First-principles data

Formula	Symmetry	System	Theory	Remark	Result
CaAg2Bi2 intermetallic	Cmcm, no. 63	-	r2SCAN+rVV10	-	mean energy for a set of vacant lattice sites 0.73 eV
Ni3Ga4Al3 intermetallic	Im-3m, no. 229	-	r2SCAN	-	calculated bandgap 0.0 eV
CoAl2	Fd-3m	(111) surface	RPA, on RPBE's structures	-	CO adsorption energy (RPA) -1.29 eV
SrCaSn	Pnma	(010) surface, against: InP	r2SCAN+rVV10	-	ionization potential (semilocal DFT) 3.38 eV; semi-local DFT electron affinity (EA) 2.86 eV
δ-tantalum oxynitride	-	neutral tantalum vacancy defect (VTa)	r2SCAN	-	total magnetic moment change ΔM upon vacancy formation 0.00 μ_B
silver cadmium aluminum telluride AgCdAlTe3	C2221, no. 20	-	the study of doping limits (r2SCAN, against HSE06's band edges)	-	lowest Fermi level attainable by p-type doping, referenced to the VBM 0.28 eV; depth of the n-type pinning level below the bottom of the conduction band 0.58 eV
Hf2Ti2C3	C2/m	(001) surface	r2SCAN	on (001), with the saddle 1.07 eV below the gas	activation barrier E_a for dissociative adsorption of H2O(g) calculated with the r2SCAN functional 0.00 eV
magnesium mercury zinc selenide MgHgZn2Se4	I-4, no. 82	-	r2SCAN+rVV10	-	mass density 5.62 g/cm3; energy relative to the most stable decomposition products 22 meV atom⁻¹; cohesive energy of the solid 2.91 eV/atom